DFT results

Co3Pd intermetallic (#221), (111) slab, 4.1 Å thick film; r²SCAN; electron work function: 4.86 eV
La2AuCu intermetallic, (110)-oriented slab, ≈8-Å-thick layer with the outermost Au substituted by Hg, indices in the ordered crystal's lattice basis; mBEEF; electron work function: 3.07 eV
MgAu2Ga intermetallic (#194), (10-10) slab, 7.6 Å thick film; r²SCAN; electron work function: 4.38 eV
Fe2PdNi6 intermetallic (#12), (001) slab, 14.3 Å thick film; DFT-LDA; electron work function: 4.50 eV
barium molybdenum iron phosphide BaMoFeP2 (#119), (100) slab, 7.7 Å thick film; GGA-PBEsol; electron work function: 3.63 eV
vanadium tantalum niobium carbide V2TaNb2C5 (#12), (110) slab, 11.6 Å thick film; r²SCAN; electron work function: 4.20 eV
Au3Ag2In intermetallic (#10), (001) slab, 6.4 Å thick film; r²SCAN (remark: doubtful: the k-mesh, or the interpolation on it, may be too coarse); electron work function: 4.53 eV
platinum vanadium telluride PtV2Te6, neutral Pt antisite on the vanadium site in a sheet, 27-atom simulation cell; MS-B86bl (remark: doubtful); electron work function: 4.72 eV